{"formula": "amorphous-phase In2O3", "case": "reaction In-O + H2O → In-OH + H-O of one molecule with one In-O bond, lowest-lying among such bonds considered", "xc": "PBE0-D3(BJ) on r2SCAN+rVV10 geometries", "remark": "barely checked against measurements; a learned potential made the glass; probably about 0.2 eV too low, to judge by coupled cluster on molecules; the search is unsure in glasses with a metal; the molecule may have easier ways to react; the attacked bond doesn't fully break", "transition state energy E_TS (referenced to the free gas and pristine glass) [eV]": 0.13}
{"formula": "amorphous Si3N4 with 4.3 NH2 and 4.3 NH per nm²", "case": "reaction N-H* + HfCpCl3 → N-Hf(C5H5)Cl2* + HCl (HfCpCl3 = trichloro(cyclopentadienyl)hafnium) at a full inhibitor layer of acetylacetone (enol) (bound by Hacac + NH2* → C5H7O2* + NH3; 3.4 per nm²), less one molecule per cell,, 1.16 nm² cell", "xc": "rev-vdW-DF2//r2SCAN+rVV10", "remark": "not checked against measurements; from a constrained structure, not a true saddle; its edge-sharing tetrahedra may be unusually reactive; one patch of a glass that a learned potential made; the slab has a lower form", "apparent barrier (transition state vs. separated reactants) [eV]": 1.40, "barrier height measured from the adsorbed state [eV]": 2.32, "change in transition-state energy due to the inhibitor (inhibited − uninhibited, most favorable site on each) [eV]": 1.89}
{"formula": "amorphous-phase SiO2", "case": "reaction Si-O + H2 → Si-H + H-O of one molecule with one Si-O bond, single 1.62 Å bond picked for low TS energy, attacked Si 4-fold coordinated by O, leaving O 2-fold coordinated by Si, bond angle at that O 132°", "xc": "PBE0-D3(BJ) on r2SCAN+rVV10 geometries", "remark": "barely checked against measurements; a learned potential made the glass; probably about 0.2 eV too low, to judge by coupled cluster on molecules", "transition state energy E_TS (referenced to the free gas and pristine glass) [eV]": 2.05, "energy barrier relative to the most stable pre-reaction complex at the bond [eV]": 2.17}
{"formula": "bare (110) face of tungsten", "case": "reaction Hf(NMe2)4 → C8H23HfN4* + H* (by C-H scission; Hf(NMe2)4 = tetrakis(dimethylamido)hafnium) at a full inhibitor layer of bis(dimethylamino)dimethylsilane (bound by SiMe2(NMe2)2 → SiC4H12N* + C2H6N*; 1.3 per nm²), less one molecule per cell,, lateral cell area: 1.48 nm²", "xc": "rev-vdW-DF2//r2SCAN+rVV10", "remark": "not checked against measurements", "apparent barrier (transition state vs. separated reactants) [eV]": -1.61, "barrier height measured from the adsorbed state [eV]": 0.35, "change in transition-state energy due to the inhibitor (inhibited − uninhibited, most favorable site on each) [eV]": 1.43, "reaction energy from the separated reactants to the adsorbed products [eV]": -2.41}